First-principles data

Calculations on WMoS<sub>6</sub> in #38 with optB86b-vdW yield a density of states within about 0.2 eV of the Fermi energy of 0.339 states/eV per atom.
With r²SCAN+rVV10, we obtain for Ta<sub>2</sub>W in #69 ([100] axis strained uniaxially by +1.5%) a density of states within about 0.2 eV of the Fermi energy of 0.877 states/eV per atom and a Fermi-surface average of v<sub>F</sub> of 5.815 10⁵ m/s.
Calculations on a freestanding sheet of ZrTiSe<sub>2</sub>Te<sub>2</sub> with r²SCAN (remark: doubtful) yield a density of states within about 0.2 eV of the Fermi energy of 0.242 states/eV per atom.
With LDA, we obtain for a freestanding sheet of ZrCl (ε<sub>biax</sub> = +0.8% in plane) (remark: doubtful) a density of states within about 0.2 eV of the Fermi energy of 0.232 states/eV per atom.
With PBE, we obtain for TiWS<sub>3</sub>Se in #156 (under biaxial strain of +0.75% in the (0001) plane) (remark: doubtful) a density of states within about 0.2 eV of the Fermi energy of 0.262 states/eV per atom.
With revTPSS, we obtain for Pb<sub>4</sub>GeSn<sub>3</sub> in #3 a density of states within about 0.2 eV of the Fermi energy of 0.190 states/eV per atom.
With PBE, we obtain for Cd<sub>2</sub>ZnTe<sub>3</sub> in #164 (lattice parameters set to Pb<sub>2</sub>ZnTe<sub>3</sub> values) a density of states within about 0.2 eV of the Fermi energy of 0.523 states/eV per atom.
Calculations on A15 Nb3Pt in Pm-3n (at 4 GPa) with LAK yield a density of states within about 0.2 eV of the Fermi energy of 1.197 states/eV per atom.